Computed values

tetragonal Sc2InN3 (I4/mmm, No. 139), (001) in-plane biaxial strain of +2.25%
functional: evGW0@PBEsol
computed minimum vertical band gap: 1.805 eV